r2SCAN+SOC run on Sr2MgAg (Fm-3m), Cd substituting for Mg, 1 in 8 finished: density of states within about 0.4 eV of the Fermi level = 0.782 states/eV per atom
DFT (r2SCAN) run on MgVGaO4 (Imma), Mn substituting for V, 1 in 4 (remark: doubtful: the cells may differ in a second way, such as a distortion that only some of them made, so their differences needn't come from the stated change) finished: density of states within about 0.4 eV of the Fermi level = 0.126 states/eV per atom
DFT-PBEsol run on GaZn2CuY4 (R-3m) finished: density of states within about 0.4 eV of the Fermi level = 0.858 states/eV per atom
DFT-PBEsol run on PtSrBa (P3m1), neutral point defect Vac_{Ba}, 27-atom supercell finished: density of states within about 0.4 eV of the Fermi level = 0.517 states/eV per atom